According to harmonic transition-state theory on RPBE//rev-vdW-DF2, the reaction Rh(acac)(cod)* → Rh(acac)* + cod* on Rh(111) precovered with 10.2 H per nm² (1.57 nm² cell, acac: acetylacetonate, cod: 1,5-cyclooctadiene) (remark: only an estimate, as no saddle converged; may be too fast, as any rise to the separated fragments isn't counted) has a log10 γ (reaction probability per gas-phase collision with the surface, no blocking by the layer, 300 °C) of -24.5.
At the G0W0@r²SCAN + r²SCAN relaxation energies level, Ir on Al's site in ScAl7N8 (Cm) (an ordered alloy, on the 2a site with 4 N neighbours at a mean 1.91 Å) (remark: spin-orbit coupling matters here, and is left out; less sure for a partly filled d or f shell; a charge may not be stable; an unsure finite-size correction; the host's gap may be too narrow; not converged with the cell's size; not checked against measurements) shows a charge-state transition level (4-/3-) referenced to the VBM of 5.56 eV.
At the rev-vdW-DF2 on r²SCAN+rVV10 geometries level, the reaction Si-O + CH3OH → Si-OCH3 + H-O of one molecule with one Si-O bond in Si2N2O (amorphous) (single typical site: bond length 1.64 Å, Si under attack with 1 O and 3 N neighbors, departing O with 2 Si neighbors and a bond angle of 114°) (remark: not checked against measurements; a learned potential made the glass; other bonds change too) shows an initial-state energy (molecule next to the bond) referenced to the free gas and the bare glass of 1.74 eV.
At the DFT-PBEsol level, the band of the bend of OH bonded to two Al (mixed with the Mo-F stretch of F bonded to Mo; the 4th highest in wavenumber of 4 such; one mode per cell) at the reacting site after the step O-H* + MoF6 → O-MoF5* + HF on hydroxylated α-Al2O3(0001) slab bearing 15.3 bridging OH per square nanometer of surface (simulation cell of 1.4 nm²) (remark: not checked against measurements; the product may have lower forms; less sure, as it couples to atoms that were held; rough, from few k-points) shows an in-plane infrared intensity I_x + I_y per cell of 260 km/mol.
According to PBEsol on rescaled r²SCAN geometries, a free-standing 0.77 nm diameter [100] nanowire of Pt2Si (I4/mmm) (12 atoms per repeat, as Pt8Si4) has a DOS at E_F of 1.02 states/(eV atom).
According to G0W0@ωB97X-D3(BJ)//ωB97X-D3(BJ), gaseous SnH2(CF3) (name: dihydrido(trifluoromethyl)tin) (remark: not checked against measurements) has an E_B of occupied level 7 (numbered from the HOMO, degenerate levels grouped) of 15.6 eV, an E_B of occupied level 8 (numbered from the HOMO, degenerate levels grouped) of 16.2 eV, an E_B of occupied level 9 (numbered from the HOMO, degenerate levels grouped) of 16.6 eV, an E_B of occupied level 10 (numbered from the HOMO, degenerate levels grouped) of 16.7 eV, an E_B of occupied level 11 (numbered from the HOMO, degenerate levels grouped) of 19.5 eV and an E_B of occupied level 12 (numbered from the HOMO, degenerate levels grouped) of 19.5 eV.
According to RPBE-D3(0) on r²SCAN+rVV10 geometries, one Ar atom on free-standing monolayer 1H-MoSe2 with O in place of one Se of the upper face (at the transition state for passing through) (remark: bonds of the sheet break open; new bonds form within the sheet) has a total spin magnetic moment of 2 Bohr magnetons.
At the r²SCAN on HSE06 geometries level, a Na dopant on an In site in zinc-blende indium monophosphide (charge -1, spin 1/2, about C3v symmetry, nucleus: In with 4 P at 2.50 to 2.58 Å, 5.17 Å from the atom with the most spin, mean of 6 alike) shows a Voronoi spin population of the atom of -0.001 electrons.
At the rev-vdW-DF2 level, an ordered monolayer of the silanetriol C12H28O3Si (O-H* + R-Si(OH)3 → O-Si(OH)2R* + H2O, R = dodecyl) on hydroxylated wurtzite ZnO(0001), with 5.6 bridging OH per nm² (coverage 3.7 molecules nm⁻², 2 per surface cell) (remark: not checked against measurements; the polar slab has an unscreened field; the silanes aren't cross-linked; protons moved, so the layer isn't quite the equation's product; includes a rearrangement of the surface) shows a ΔE_rxn per molecule (vs uncoated surface + gas, negative if favourable) of -2.44 eV and an area-normalised energy of reaction between the uncoated substrate and the vapour (negative when exothermic) of -9.0 eV/nm².
According to r²SCAN+rVV10, the reaction Si-H + H2 → Si-H + H2 of one molecule with one Si-H bond in hydrogenated a-SiCN containing 21 atom % H (Si46N32C26H28 supercell) (at one 1.46 Å Si–H bond picked for a low product, with the attacked Si bonded to 1 H, 2 N and 1 C, and the leaving H to 1 Si) (remark: the glass is a bond-switching model; this glass's gap and easiest reactions may be those of defects) has a ZPE correction to the energy of the reactant complex (relative to the isolated molecule and pristine glass) of 0.03 eV.
According to r²SCAN+rVV10, free-standing monolayer h-BN with a 16-atom hole (four rings, fused as in pyrene) whose 10 rim atoms each carry one H (N = 122 atoms in the sheet's supercell) has a total spin magnetic moment of 0.00 Bohr magnetons, a radius of the widest straight channel through the sheet (to the nuclei) of 2.97 Å, an out-of-plane buckling of 0.24 Å and a largest displacement of an atom as the defect relaxes of 0.46 Å.
According to TASK on r²SCAN+rVV10 geometries, a PbZr0.5Ti0.5O3(001) thin-film capacitor (polar tetragonal P4mm phase) with Rh-terminated RhAl(001) electrodes at zero bias (short circuit) (17 cation planes thick, ending in (Zr,Ti)O2, ordered alloy, CsCl-type RhAl strained to fit the film, abrupt single-domain model) (remark: the same calculation in HSE06 missed its lab check; the electrode is strained by up to 5.2%; carriers spilled into the film in r2SCAN+rVV10, so barriers and fields reflect a pinned band edge, not the interface) has an electron Schottky barrier height with polarization pointing away from the interface of 1.63 eV, a Φ_n (P pointing toward the interface) of -0.02 eV, an E_F − E_V at the interface that the polarisation points away from of 1.80 eV and a hole SBH at the interface on the head side of the polarization vector of 3.44 eV.
At the RPBE on r²SCAN geometries level, an extra Be atom in amorphous TiSi (relaxed from the largest voids, mean over sites) (remark: the same calculation in r2SCAN missed its lab check; a learned potential made the glass; some hops end in hardly any well; single hops understate the barrier to diffusion) shows a single-hop diffusion barrier, easiest hop of 0.92 eV and a saddle-point energy of the lowest-barrier hop relative to bulk Be of 0.92 eV.
At the transition-state theory on r²SCAN+rVV10 level, one HF molecule in x = 1.75 composition of a-SiOₓ modeled by Si40O70 (at one cell's bottleneck, in a ring of 7 Si and 5 O atoms, centred 2 Å from the nearest atom of the undisturbed glass, closest contact H to O 1.42 Å) (remark: not checked against measurements; the glass is a bond-switching model; uncertain by an order of magnitude or more; a real film may be far more permeable) shows a log10 of that cell's dilute-gas permeability in mol/(m s Pa) at 200 °C of -18.9, a log10 of that cell's dilute-gas permeability in mol/(m s Pa) at 400 °C of -17.8 and a log10 of that cell's dilute-gas permeability in mol/(m s Pa) at 900 °C of -16.7.
At the HISS level, V_O near the interfaces of SiO2 on polar-terminated GaN (1.2 Å into the amorphous SiO2 from interface 1, the Ga face, (0001), of GaN against SiO2, total charge 0, reaction: the O vacancy + H2 → 2 H on its cations) (remark: one path at one site in one model; not checked against measurements) shows a relative energy of the initial state (zero: separated neutral site and H2 gas molecule) of -0.17 eV, a ΔE_TS vs. neutral site + H2(g) of 1.38 eV and a final-state energy on the reaction path, measured from the unreacted neutral site and isolated H2 of -1.45 eV.
At the DFT-HSE06 level, an As substitutional complexed with an As substitutional in diamond cubic elemental silicon (net spin moment: 0 μB for charge +2, 1 μB for charge +1) (remark: the pair isn't bound at some charges; such values missed their lab check) shows a spectral width of the emission at T = 0 K (e⁻ capture, initial q = +2) of 0.12 eV and a free-to-bound emission linewidth at 0 K (hole capture in charge state +1) of 0.17 eV.
At the DFT-r2SCAN level, a C dopant on an O site in ordered Hf0.5Zr0.5O2 (#7) (polar orthorhombic phase, Hf and Zr in alternate (001) planes, charge +3, at a 4-fold site of O, C1 symmetry, local vibrational mode: the 2nd highest of 2, an asymmetric O-C-O stretch) (remark: its lab check passed, but had no case like this) shows a harmonic frequency ω of 990 cm^-1 and an ω_harm (¹²C → ¹³C at the defect's C) of 964 cm^-1.
According to DFT-HSE06, an Au dopant on a Ti site in tetragonal strontium titanium trioxide (charge -2, spin 1/2, about C1 symmetry, nucleus: O with 1 Ti at 1.84 Å, 1 Au at 2.10 Å and 4 Sr at 2.59 to 2.97 Å, 2.1 Å from the atom with the most spin, mean of 4 alike) (remark: this charge is never the stable one; some of the distortion may be the host's own) has an oxygen-17 hyperfine interaction tensor eigenvalue closest to zero of -66.2 MHz, a ¹⁷O principal hyperfine coupling constant (middle by magnitude) of -66.3 MHz, a principal component of A(¹⁷O) with the largest absolute value of -108 MHz and a core-polarization contribution to the ¹⁷O isotropic hyperfine coupling constant of 11.0 MHz.
At the LAK on r²SCAN geometries level, an O atom (bonded to 3 In and 1 Zn; 3.11 Å from the defect) at an O vacancy (charge 0; the missing O was bonded to 2 In and 1 Ga; nearest metals In at 1.7 Å, Ga at 1.8 Å, In at 2.6 Å, Zn at 3.7 Å and Ga at 3.8 Å) in amorphous indium gallium zinc oxide with an atomic ratio of In:Ga:Zn = 10:1:1 (remark: such values missed their lab check; a learned potential made the glass; the sign means little, as η is near 1) shows a C_Q(¹⁷O) of 2.57 MHz.
According to PBE0-D3(BJ)//ωB97X-D3(BJ), the gas-phase silylation Ni(Me-amd)2 + Si2H6 → Ni(Me-amd)(SiH3) + SiH3N(C(CH3)(NCH3))(CH3) (Me-amd: N,N'-dimethylacetamidinate) (remark: not checked against measurements) has a ΔH of reaction at 298 K of 60.9 kJ mol⁻¹.
At the DFT-r2SCAN level, an O atom (bonded to 2 In and 2 Ga; 2.76 Å from the defect) at an O vacancy holding one H (charge +1; as H on metal; the missing O was bonded to 1 In and 3 Ga; nearest metals Ga at 1.9 Å, Ga at 2.1 Å, Ga at 2.5 Å, In at 2.5 Å and Ga at 3.2 Å) in amorphous indium gallium zinc oxide with an atomic ratio of In:Ga:Zn = 1:4:1 (remark: such values missed their lab check; a learned potential made the glass) shows a C_Q(¹⁷O) of 3.51 MHz and a η_Q of 0.83.
At the rev-vdW-DF2 level, MoH2(cyclo[CCHCHCHCH])Cp adsorbed on Mo/Si-terminated tetragonal MoSi2(110) (remark: an adsorbate's ring lies on the surface, and has nearly left its metal) shows a maximum C–C bond distance in the adsorbate of 1.45 Å and a longest molybdenum-hydrogen bond length in the adsorbate of 1.86 Å.
At the rev-vdW-DF2 level, an ordered monolayer of the phosphonic acid C12H11O3P (R-PO(OH)2 → RPO3H* + H*, R = biphenyl-4-yl, H* on a surface anion) on bare m-ZrO2(-111) surface (remark: not checked against measurements; a small difference, which magnifies errors; at one density or more, a proton has passed between the heads, so the equation gives their average form; at one density or more, protons moved, so the layer isn't quite the equation's product) shows an incremental reaction energy per added molecule (2.25 → 4.51 nm⁻², negative if exothermic) of -2.5 eV.
According to DD-r²SCAN, a Ga dopant on a Sn site complexed with a F dopant on an O site in rutile tin(IV) oxide (#136) (lowest-energy structure taken separately for each charge) (remark: not checked against measurements) has a defect relaxation volume in charge state +1 at E_F = E_VBM of -2.6 Å^3 and a relaxation volume at charge +1, Fermi level at the bottom of the conduction band of 6.0 Å^3.